Calculated properties

At the r2SCAN+rVV10 level, C8H5CuN7O2 (P-1) shows an exfoliation energy normalised by in-plane area of 15.9 meV Å⁻², an energy cost per atom of exfoliating a layer of 26 meV per atom, a monolayer ionization energy of 5.65 eV and a depth of the monolayer conduction band minimum below the vacuum level of 4.22 eV.
At the r2SCAN with HSE06 band edges level, S on N's site in Ba3P6O6N8 (P-3) (site 6g at 0.02 0.33 0.4) shows an E(1+/1−) - E_VBM of 3.62 eV, an E_CBM - E(1+/1−) of 2.41 eV, an E(1−/2−) - E_VBM of 4.00 eV, an E_CBM - E(1−/2−) of 2.03 eV, an E(2−/3−) - E_VBM of 4.80 eV and an E_CBM - E(2−/3−) of 1.23 eV.
At the r²SCAN level, a neutral vacant magnesium site in Mg2Ir3Sb (P-3m1, #164) (magnesium chemical potential at its upper limit) shows a formation energy E_f of 1.9 eV.
At the HSE level, a configurationally random alloy of Al2.5In1.5C3 (R-3m, #166) shows an energy gap to the conduction band edge at the zone-boundary point k = (0.5, 0, 0.5) of 1.78 eV.
According to HSE, a (110)-oriented MgZn3F8 surface (Cm, #8) (outermost layer F, subsurface F and Mg, from the bulk band edges) has an ionization energy of 9.5 eV.
According to PBE0, the complex formed by scandium on the magnesium site and scandium on the magnesium site in rocksalt MgO has an Eb (Sc_Mg• + Sc_Mg• → (Sc_Mg-Sc_Mg)••, positive if bound) of -0.50 eV, an Eb (Sc_Mg× + Sc_Mg• → (Sc_Mg-Sc_Mg)•, positive if bound) of 0.65 eV and an Eb (Sc_Mg× + Sc_Mg× → (Sc_Mg-Sc_Mg)×, positive if bound) of 0.86 eV.
At the r2SCAN+rVV10 with HSE06 band edges level, a vacant indium site in LiInSe2 (Pna2_1, #33) (in the growth limit that most favours this defect) (remark: further charges may be stable) shows an energy of defect formation with the Fermi level at the gap centre of 2.48 eV.
At the r2SCAN+rVV10 with HSE06 band edges level, sulfur on the oxygen site in SrSeO3 (P2_1/c, #14) (4e site, x = 0.35, y = -0.06, z = 0.77, in the growth limit that most favours the defect) (remark: further charges may be stable) shows an energy of defect formation with the Fermi level at the gap centre of 3.33 eV.
According to r2SCAN+rVV10, Ca2(O2)Br2 (C2/m, #12) has an O–O nearest-neighbor distance of 1.50 Å, a closest Ca–O contact distance of 2.39 Å and a closest Ca–Br contact distance of 2.84 Å.
At the DD-RSH-CAM level, indium on the zinc site in 6H-ZnS (P6_3mc, #186) (2b position, fractional coordinates 1/3, 2/3, 0.17) (remark: further charges may be stable) shows an E(1+/1−) - E_VBM of 3.72 eV and an E_CBM - E(1+/1−) of 0.39 eV.
At the HSE level, the (001) surface of SrTm2O4 (Pnma) (ending in O over O and Sr, from the bulk band edges) (remark: 4f levels left out) shows an E_vac − E_CBM of 0.9 eV.
According to r2SCAN with HSE06 band edges, nitrogen on the oxygen site in Sr3Ga3SbSi2O14 (P321, #150) (6g site at (0.09, 0.22, 0.77), under growth conditions most favorable to the defect) has an energy of defect formation with the Fermi level at the gap centre of 3.07 eV.
According to r²SCAN, a single Er ↔ Zn site swap in B2 ErZn (Pm-3m, #221) (charge: 0) has a swap energy ΔE_swap for two nearby atoms of 2.28 eV.
At the r²SCAN level, the (100) surface of Hg2ZnO3 (Cmc21) (ending in Hg over O) shows a surface energy of 0.5 J/m^2.
According to r²SCAN, a (10-11)-oriented Ba2Cu2IrO6 surface (R-3m, #166) (outermost layer Cu, subsurface BaO3) has a surface energy of 0.8 J/m^2.
According to r2SCAN with HSE06 band edges, a sulfur-on-aluminum antisite in BaAl4S7 (Pmn2_1, #31) (Wyck. 4b, frac. coords. 0.25 0.18 0.42) (remark: further charges may be stable) has an E(0/1−) - E_VBM of 1.45 eV, an E_CBM - E(0/1−) of 2.70 eV, an E(1−/3−) - E_VBM of 2.49 eV and an E_CBM - E(1−/3−) of 1.67 eV.
According to HSE, a configurationally random alloy of Cu1.75Au0.25O (Pn-3m, #224) has a bandgap calculated with spin–orbit coupling (SOC) of 1.74 eV, a calculated bowing parameter b of the energy gap of 0.63 eV and an optical bowing coefficient including spin–orbit interaction of 0.54 eV.
According to r²SCAN, a (011)-oriented Ca3Cu2O5 surface (Immm, #71) (outermost layer a half-occupied layer of O, subsurface Cu, O and Ca, from the bulk band edges) has an ionization energy of 5.0 eV.
At the HSE level, the complex formed by indium on the gallium site and calcium on the gallium site in wurtzite GaN (P6_3mc, #186) shows an Eb (Ca_Ga• + In_Ga× → (Ca_Ga-In_Ga)•, positive if bound) of 0.02 eV, an Eb (Ca_Ga× + In_Ga× → (Ca_Ga-In_Ga)×, positive if bound) of -0.02 eV and an Eb (Ca_Ga′ + In_Ga× → (Ca_Ga-In_Ga)′, positive if bound) of -0.05 eV.
At the r2SCAN with HSE06 band edges level, magnesium on the indium site in hexagonal InGaO3 (P6_3/mmc, #194) (in the growth limit that most favours this defect) shows an energy of defect formation with the Fermi level at the gap centre of 1.58 eV.
According to r2SCAN+rVV10 with HSE06 band edges, a cadmium-on-selenium antisite in sphalerite-type CdSe (in the growth limit that most favours this defect) has an energy of defect formation with the Fermi level at the gap centre of 1.34 eV.
At the r2SCAN with HSE06 band edges level, chlorine on the oxygen site in KAgO (I4/mmm, #139) (in the growth limit that most favours this defect) shows an energy of defect formation with the Fermi level at the gap centre of 2.58 eV.
According to HSE, a configurationally random alloy of Ga0.35Sc0.65TaO4 (P2/c, #13) has a calculated bandgap of 5.4 eV.
According to r²SCAN, a (0001)-oriented trigonal Li2ZrF6 surface (outermost layer a half-occupied layer of Li, subsurface 3 F) has a surface energy of 0.6 J/m^2.